Computed values

1. AmZnSbO (space group #129): r²SCAN ħω_p (intraband, unscreened) 2.55 eV, minimum unscreened ħω_p over polarizations 0.66 eV, lowest plasmon energy 9.93 eV, absorptance averaged over the solar spectrum in the opaque limit 63 %, visible light transmittance of a 10 nm film 49 %, hyperbolic bandwidth 0.35 eV
2. BiPd₂O₄ (space group #2): r²SCAN E_f -0.86 eV per atom